Within HSE06 on r2SCAN geometries, an O atom (bonded to 1 In and 3 Zn; 3.43 Å from the defect) at an O vacancy (charge 0; the missing O was bonded to 2 In and 2 Zn; nearest metals In at 1.5 Å, Zn at 2.3 Å, In at 2.3 Å, Zn at 3.3 Å and Ga at 3.4 Å) in amorphous InGaZnO4 with a low mass density of 5.24 g cm⁻³ (remark: such values missed their lab check; a learned potential made the glass) is found to have a ¹⁷O quadrupole coupling constant (C_Q) of 3.74 MHz.